Simulation summary

With r²SCAN, we obtain for Pd₁₃B₂ (space group P-1, no. 2) a mean atomic volume of 14.1 Å^3/atom.
With r²SCAN, we obtain for the (11-20) surface of WC-type ZrSe (space group P-6m2) (slab: large) a r²SCAN adsorption energy of H of -1.11 eV.
With r²SCAN, we obtain for a CaMg₃Al₈(0001) slab (space group P3m1, no. 156) (remark: on the Mg side of (0001), O next to Mg, H to Al) a dissociative adsorption barrier of gas-phase H₂O (r2SCAN) of 0.03 eV, an Ea(H₂O* dissociation, r2SCAN) of 0.81 eV and an energy of the H₂O dissociation transition state with the r2SCAN functional of 0.03 eV.
Calculations on SrIr (space group Cmcm, no. 63) with r²SCAN yield a B0 of 63 GPa.
With r²SCAN, we obtain for Sr₂PdZn (space group Amm2, no. 38) a magnetic moment per atom of 0.00 μ_B/atom.
Calculations on RbBaPS4 (space group Pnma) with HSE06 yield a mean atomic volume of 29.2 Å^3/atom.
Calculations on a PtPb₂(310) slab (space group I4/mcm, no. 140) with r2SCAN+rVV10 yield a work function of 4.04 eV.
Calculations on NdZr₁₅O₃₂ (space group P1, no. 1) with PBE0 yield a ΔHf of -3.53 eV/atom.
With HSE06 with spin-orbit coupling, we obtain for ordered Mg₀.₂₅Hg₀.₅Cd₀.₂₅Se (space group I-42m, no. 121) a minimum direct gap minus fundamental gap from HSE06 with spin-orbit coupling of 0.00 eV and a SOC-induced band gap narrowing (HSE06) of 0.12 eV.
Calculations on AgPtO2 (space group P2/m) with HSE06 yield a computed direct band gap of 1.93 eV.
With r²SCAN, we obtain for alpha-dizinc pyrophosphate (space group C2/c, no. 15) a B0 of 110 GPa.
With r²SCAN, we obtain for a BaGe₂P₂(100) slab (space group P4₂mc, no. 105) a γ_surf of 0.69 J/m².
Calculations on Hf₂TiN (space group P6₃/mmc, no. 194) with r2SCAN+rVV10 (remark: the magnetic order is undecided) yield a magnetic moment per atom of 0.00 μ_B/atom.
Calculations on CdGa2SnAs4 (space group I-4) with r2SCAN+rVV10 yield a mass density of 5.56 g/cm³, a formation energy with respect to competing phases of 18 meV/atom and a cohesive energy of 3.18 eV/atom.
Calculations on a Mn₃Si₂Se₆(0001) slab (space group P-31c, no. 163) with the study of adsorption in HSE06+D4 (starting from r2SCAN+rVV10's structures) yield an adsorption energy E_ads of CO calculated using HSE06 with the D4 dispersion correction of -0.70 eV.
Calculations on the P(S) defect in ZnAlPS (space group R3m, no. 160) with the study of a defect (r2SCAN, against HSE06's band edges, with one trapped carrier's self-interaction removed) yield a ΔHf of the defect at EF = E_VBM + Eg/2 in its most favorable growth limit of 0.14 eV.
Calculations on a neutral Cd vacancy in BeCdSn2P4 (space group I-4) with r2SCAN+rVV10 yield a net moment change per monovacancy (ΔM_vac) of 0.00 Bohr magnetons.
Calculations on Al2MoO6 (space group P42/mnm) with r2SCAN+U yield a magnetic moment per atom of 0.00 μ_B/atom.
With B3LYP, we obtain for La7Ag8GaO16 (space group R-3m) (no spin) a mean atomic volume of 19.1 Å^3/atom.
With r²SCAN, we obtain for Gd₄Te₇ (space group P2, no. 3) a ΔHf of -1.50 eV/atom.
With r2SCAN+rVV10, we obtain for perovskite YGaO₃ (space group Pnma, no. 62) a ΔHf of -3.08 eV/atom.
Calculations on RuB₂₆N₂₇ (space group Cm, no. 8) with r2SCAN+rVV10 yield a ΔHf of -1.28 eV/atom.
With r2SCAN+rVV10, we obtain for CdZn4Se5 (space group I-4) a B0 of 65 GPa.
Calculations on CuZn₂GaTe₄ (space group I-42m, no. 121) with r²SCAN yield an ion-clamped dielectric constant (r²SCAN) of 9.37.
With r2SCAN+rVV10, we obtain for an ErAsTe(102) slab (space group Pnma, no. 62) a γ_surf of 0.93 J/m².
Calculations on a Nb₄FeP(100) slab (space group P4/mcc, no. 124) with r²SCAN yield a γ_surf of 2.15 J/m².
Calculations on Rh₂CdSi (space group P4/mmm, no. 123) with r²SCAN yield a mean atomic volume of 14.4 Å^3/atom.
With r²SCAN, we obtain for Gd3InMo6O24 (space group P1) a B0 of 66 GPa.
With r²SCAN, we obtain for SrZnGe₂ (space group Cmcm, no. 63) a ΔHf of -0.46 eV/atom.
Calculations on InAsTe₃ (space group P2₁/m, no. 11) with r2SCANh yield a magnetic moment per atom of 0.00 μ_B/atom.
With r2SCAN+rVV10, we obtain for Y₅Hf₃N₈ (space group R-3m, no. 166) a mass density of 8.60 g/cm³, a formation energy with respect to competing phases of 7 meV/atom, a cohesive energy of 7.06 eV/atom and a density of states at the Fermi level of 0.20 per eV per atom.
With r2SCAN+rVV10, we obtain for a Sn₁₆Sb(BF₄)₇F₂₈(201) slab (space group Cm, no. 8) a γ_surf of 0.21 J/m².